Compound & Space group & System & Functional & Photon energy of the first bright exciton, with its try's spin-orbit shift [eV] \\
\hline
(BF$_{3}$)(SOClF)(CF$_{4}$)$_{2}$ & P1 & gap: G0W0 & derived from HSE06, and from the Bethe-Salpeter equation (on r2SCAN's bands, from G0W0's gap), with any spin-orbit correction & 5.21 \\
MoO3 & C2/m & gap: G0W0 & derived from HSE06, and from the Bethe-Salpeter equation (on r2SCAN's bands, from G0W0's gap), with any spin-orbit correction & 4.35 \\
monoclinic TiAlNd2O5N & P21/m & gap: G0W0 & derived from HSE06, and from the Bethe-Salpeter equation (on r2SCAN's bands, from G0W0's gap), with any spin-orbit correction & 3.33 \\
Ba$_{4}$YBi$_{2}$TaO$_{12}$ & Cm & - & derived from HSE06, and from the Bethe-Salpeter equation (on r2SCAN's bands, from G0W0's gap), with any spin-orbit correction & 2.19 \\
BaTe$_{2}$O$_{6}$ & Cmcm & gap: G0W0 & derived from HSE06, and from the Bethe-Salpeter equation (on r2SCAN's bands, from G0W0's gap), with any spin-orbit correction & 4.02 \\
Li$_{2}$MgNb$_{4}$O$_{8}$ & R$\bar{3}$m & gap: G0W0 & the Bethe-Salpeter equation (on r2SCAN's bands, from G0W0's gap), with any spin-orbit correction & 2.35 \\
SrO$_{2}$ & P3$_{1}$21 & gap: G0W0 & derived from HSE06, and from the Bethe-Salpeter equation (on r2SCAN's bands, from G0W0's gap), with any spin-orbit correction & 4.08 \\
CaO$_{2}$ & Pa$\bar{3}$ & gap: G0W0 & derived from HSE06, and from the Bethe-Salpeter equation (on r2SCAN's bands, from G0W0's gap), with any spin-orbit correction & 4.56 \\